Calculated properties

Sc2Pd2Ge3 (Cmcm) / DFT (LDA) / near-Fermi-level density of states (DOS, window half-width ≈ 0.4 eV) 0.465 states/eV per atom
RhPd3 (Pm-3m, cubic), neutral V_Pd defect, 32-atom supercell / DFT-PBEsol / near-Fermi-level density of states (DOS, window half-width ≈ 0.4 eV) 1.631 states/eV per atom
TiSnPt2Se8 (P3m1, trigonal), neutral Ti_Pt defect (site 1 of 2), 36-atom supercell / DFT-r2SCAN / near-Fermi-level density of states (DOS, window half-width ≈ 0.4 eV) 0.237 states/eV per atom
four-layer hexagonal barium ruthenate / DFT-PBEsol / near-Fermi-level density of states (DOS, window half-width ≈ 0.4 eV) 0.607 states/eV per atom